First-principles data

Calculations on K4In4Ta5W3O24 (R3m) with r2SCAN yield a volume of 14.7 Å³/atom.
Calculations on the Cl<sub>i</sub> defect in N9 P1 Ra1 Si5 (Cc, #9) with r²SCAN, against HSE06's band edges yield a defect's donor level, below the conduction-band bottom of 2.80 eV, a defect's deepest level, from the nearer band edge of 2.54 eV and a defect's acceptor level, above the valence-band top of 2.54 eV.
Calculations on Y5N6 (I4/mmm) with r2SCAN yield a formation energy of -1.62 eV/atom.
With r2SCAN, we obtain for Ca7 Cd2 Mg1 O10 (Cm, #8) a net magnetic moment of 0.00 μB/atom.
With r2SCAN, we obtain for Al1 Ga2 P3 (Cc, #9) a density of 3.52 g/cm³, an energy above competing phases of 3 meV/atom and a cohesive energy of 3.83 eV/atom.
With r2SCAN, we obtain for Ag1 Cs1 S2 Se1 Zr1 (P2<sub>1</sub>/m, #11) a net magnetic moment of 0.00 μB/atom.
Calculations on Al1 Ca1 Mg2 N3 (P6<sub>3</sub>mc, #186) with r²SCAN+rVV10 yield a density of 3.01 g/cm³, an energy above competing phases of 107 meV/atom and a cohesive energy of 4.54 eV/atom.
Calculations on the (331) surface of ordered GaAs<sub>0.25</sub>P<sub>0.75</sub> (P-43m, #215) with r2SCAN (remark: may be polar) yield a surface energy of 1.08 J/m2.
With r2SCAN, we obtain for Gd1 In31 O48 (P2, #3) a volume of 13.2 Å³/atom.
With r²SCAN+rVV10, we obtain for Bi2 Mg1 Te4 (C2/m, #12) a bulk modulus of 28 GPa.
Calculations on C3 N1 Ti4 (Pm-3m, #221) (wavelength: 633, thickness: 10) with r²SCAN, for the best-conducting or the mean polarisation (remark: above a zero of ε1 at 1.25 eV that is too damped to count) yield an energy of the lowest plasmon for the best-conducting or the mean polarisation of 12.13 eV.
With r2SCAN, we obtain for Hg1 Ir2 K1 Pb5 (I4/mcm, #140) a density of 10.57 g/cm³, an energy above competing phases of 104 meV/atom, a cohesive energy of 3.30 eV/atom and a states at Fermi level of 0.43 per eV per atom.